1. adsorbate-free (111) surface of CoSi2 with Si/Co/Si as its top three atomic layers, N atom (bonded to 2 C and Ta; N-C 1.46 Å, N-Ta 2.04 Å; one of 3 alike) of intact adsorbed Ta(NMe2)5, surface coverage 0.91 nm⁻²: PBEsol ΔSCF on r2SCAN+rVV10 geometries (remark: its lab check passed, but had no case like this; at best metastable, as a reacted form is lower; the hole is probably overscreened in this small cell) N 1s BE (vs. E_F, one-point calibration to experiment) 398.34 eV